- clean TiN(100) surface, MoO2Cl2 adsorbed on a full inhibitor layer of acetic acid (bound by AcOH → C2H3O2* + ½ H2; 5.6 per nm²), cell footprint 1.78 nm², gas pressure set to 10 Pa: transition-state theory on r2SCAN+rVV10 (remark: not checked against measurements; the adsorbed precursor is ionized, so this holds only at about one per cell; with estimated vibrations) log10(equilibrium coverage) of the molecularly adsorbed species at 400 °C, as a fraction of sites and with reactions neglected -7.3
- amorphous WO3 with 4.1 OH per nm² (a model of tungsten's native oxide), MoOF4 adsorbed, 1.46 nm² cell, gas at 10 Pa: transition-state theory on rev-vdW-DF2//r2SCAN+rVV10 (remark: not checked against measurements; one patch of a glass that a learned potential made) log10(equilibrium coverage) of the molecularly adsorbed species at 250 °C, as a fraction of sites and with reactions neglected -6.4
- clean (0001) surface of ruthenium, trichloro(cyclopentadienyl)hafnium adsorbed on a full inhibitor layer of acetic acid (bound by AcOH → C2H3O2* + ½ H2; 7.6 per nm²), cell footprint 1.57 nm², gas pressure set to 10 Pa: transition-state theory on r2SCAN+rVV10 (remark: not checked against measurements; with estimated vibrations) log10(equilibrium coverage) of the molecularly adsorbed species at 250 °C, as a fraction of sites and with reactions neglected -10.4
- a-SiO₂ with a surface OH coverage of 4.1 per nm², tricarbonyl(cycloheptatriene)molybdenum adsorbed on a full inhibitor layer of trimethoxy(propyl)silane (bound by Si(nPr)(OMe)3 + H* → SiC5H13O2* + CH4O; 2.8 per nm²), less one molecule per cell,, cell footprint 1.45 nm², gas pressure set to 10 Pa: transition-state theory on rev-vdW-DF2//r2SCAN+rVV10 (remark: not checked against measurements; one patch of a glass that a learned potential made; the slab has a lower form; with estimated vibrations) log10(equilibrium coverage) of the molecularly adsorbed species at 250 °C, as a fraction of sites and with reactions neglected -6.5
- clean (110) surface of tungsten, Hf(NO3)4 adsorbed on a full inhibitor layer of bis(dimethylamino)dimethylsilane (bound by SiMe2(NMe2)2 → SiC4H12N* + C2H6N*; 1.3 per nm²), cell footprint 1.48 nm², gas pressure set to 10 Pa: transition-state theory on rev-vdW-DF2//r2SCAN+rVV10 (remark: not checked against measurements; the adsorbed precursor is ionized, so this holds only at about one per cell; with estimated vibrations) log10(equilibrium coverage) of the molecularly adsorbed species at 250 °C, as a fraction of sites and with reactions neglected -6.2
- OH/NH-covered β-Si₃N₄(0001), with 6.0 OH nm⁻² and 6.0 NH nm⁻², tricarbonyl(trimethylenemethane)ruthenium adsorbed on a full inhibitor layer of bis(dimethylamino)dimethylsilane (bound by SiMe2(NMe2)2 + H* → SiC4H12N* + C2H7N; 2.0 per nm²), cell footprint 1.50 nm², gas pressure set to 10 Pa: transition-state theory on ωB97M-V//r2SCAN+rVV10 (remark: not checked against measurements; the slab has a lower form; with estimated vibrations) log10(equilibrium coverage) of the molecularly adsorbed species at 250 °C, as a fraction of sites and with reactions neglected -10.5
- clean (111) surface of copper, HfCl4 adsorbed on a full inhibitor layer of HCOOH (bound by HCOOH → CHO2* + ½ H2; 6.7 per nm²), less one molecule per cell,, cell footprint 1.48 nm², gas pressure set to 10 Pa: transition-state theory on r2SCAN+rVV10 (remark: not checked against measurements; with estimated vibrations) log10(equilibrium coverage) of the molecularly adsorbed species at 250 °C, as a fraction of sites and with reactions neglected 0.0
- a-Al₂O₃ with a surface OH coverage of 7.2 per nm², isopropoxodimethylaluminium adsorbed on a full inhibitor layer of (dimethylamino)trimethylsilane (bound by SiMe3(NMe2) + H* → SiC3H9* + C2H7N; 2.7 per nm²), cell footprint 1.11 nm², gas pressure set to 10 Pa: transition-state theory on ωB97M-V//r2SCAN+rVV10 (remark: not checked against measurements; one patch of a glass that a learned potential made; the slab has a lower form; with estimated vibrations) log10(equilibrium coverage) of the molecularly adsorbed species at 250 °C, as a fraction of sites and with reactions neglected -5.5
- amorphous HfO2 with 6.7 OH per nm², HfCl4 adsorbed on a full inhibitor layer of butanethiol (bound by BuSH + OH* → C4H9S* + H2O; 3.3 per nm²), 1.19 nm² cell, gas at 10 Pa: transition-state theory on ωB97M-V//r2SCAN+rVV10 (remark: not checked against measurements; one patch of a glass that a learned potential made; with estimated vibrations) log10(equilibrium coverage) of the molecularly adsorbed species at 250 °C, as a fraction of sites and with reactions neglected 0.0
- amorphous TiO2 with 4.1 OH per nm², bis(ethylcyclopentadienyl)ruthenium adsorbed on a full inhibitor layer of ethanol (bound by EtOH + OH* → C2H5O* + H2O; 4.1 per nm²), less one molecule per cell,, 1.46 nm² cell, gas at 10 Pa: transition-state theory on HSE06-D3(BJ)//r2SCAN+rVV10 (remark: not checked against measurements; one patch of a glass that a learned potential made; with estimated vibrations) log10(equilibrium coverage) of the molecularly adsorbed species at 250 °C, as a fraction of sites and with reactions neglected -6.1